Ag3TeSe4 in Cmmm, -0.5% uniaxial strain along [001] by r²SCAN → longest Te–X distance (X = first-shell neighbor) 2.807 angstrom
HfZr2STe5 in Cm, -0.5% biaxial strain in the (001) plane by r2SCAN+D3(BJ) → longest Te–X distance (X = first-shell neighbor) 2.928 angstrom, εzz (z normal to the (001) plane) 0.332 %
Pt₂HfSe₄Te₂ in Cm, -2% biaxial strain in the (001) plane by r2SCAN+D3(BJ) → longest Te–X distance (X = first-shell neighbor) 2.907 angstrom, εzz (z normal to the (001) plane) 2.361 %
As₂Te₅ in C2/m, -1% biaxial strain in the (100) plane by r2SCAN+D3(BJ) → longest Te–X distance (X = first-shell neighbor) 2.986 angstrom
Cd₂SrK₂Te₄ in C2/m, -0.8% biaxial strain in the (010) plane by HSE06 → longest Te–X distance (X = first-shell neighbor) 2.974 angstrom, εzz (z normal to the (010) plane) 0.336 %
Sc₈Te₃Se₉ in C2, +1.5% biaxial strain in the (010) plane by HSE06 → longest Te–X distance (X = first-shell neighbor) 2.935 angstrom, εzz (z normal to the (010) plane) -0.960 %
GaIn₃S₄Te₂ in Cm, at 4.5 GPa by r²SCAN → longest Te–X distance (X = first-shell neighbor) 2.735 angstrom, ΔV/V -13.01 %
InAgTeS in I2₁2₁2₁, +2% uniaxial strain along [100] by r²SCAN → longest Te–X distance (X = first-shell neighbor) 2.806 angstrom, mean transverse normal strain -0.775 %
Pd₂TeSe₃ in Pc, +1.5% biaxial strain in the (010) plane by rev-vdW-DF2 → longest Te–X distance (X = first-shell neighbor) 2.716 angstrom, εzz (z normal to the (010) plane) -1.596 %
monoclinic niobium ditelluride, +1.5% biaxial strain in the (010) plane by r²SCAN → longest Te–X distance (X = first-shell neighbor) 2.959 angstrom, εzz (z normal to the (010) plane) -0.647 %
Ti₂AgLi₃Cs₄Te₈ in C2, +1% biaxial strain in the (001) plane by r²SCAN → longest Te–X distance (X = first-shell neighbor) 2.825 angstrom, εzz (z normal to the (001) plane) -0.814 %
MnCdTe₂ in Cm, -2% biaxial strain in the (001) plane by r²SCAN → longest Te–X distance (X = first-shell neighbor) 2.830 angstrom, εzz (z normal to the (001) plane) 1.786 %
GeSeTe in Immm, at 1.5 GPa by r2SCAN+D3(BJ) → longest Te–X distance (X = first-shell neighbor) 2.587 angstrom, ΔV/V -4.815 %
CdMg₂S₂Te in Cmc2₁, +3% biaxial strain in the (001) plane by HSE06 → longest Te–X distance (X = first-shell neighbor) 2.871 angstrom, εzz (z normal to the (001) plane) -2.629 %
SnSeTe in C2/m, +1% biaxial strain in the (100) plane by PBEsol → longest Te–X distance (X = first-shell neighbor) 3.256 angstrom, εzz (z normal to the (100) plane) -1.524 %
MoReS2Te2 in Imm2, +0.8% biaxial strain in the (001) plane by r²SCAN → longest Te–X distance (X = first-shell neighbor) 2.909 angstrom, εzz (z normal to the (001) plane) -0.892 %